Fm-3m CdO(100) on Fd-3m Ca2Ta2O7(100)
functional: r²SCAN+rVV10 with HSE06 band edges
valence-band edge of CdO above that of Ca2Ta2O7: -0.17 eV
conduction-band edge of CdO above that of Ca2Ta2O7: -3.00 eV

In0.6875Ga0.3125As0.5625P0.4375/GaAs on GaAs(001)
functional: HSE06 + spin-orbit coupling
conduction-band edge of GaAs above that of In0.6875Ga0.3125As0.5625P0.4375: 0.303 eV
valence-band edge of In0.6875Ga0.3125As0.5625P0.4375 above that of GaAs: 0.018 eV
calculated band gap of In0.6875Ga0.3125As0.5625P0.4375: 0.983 eV
calculated band gap of GaAs: 1.304 eV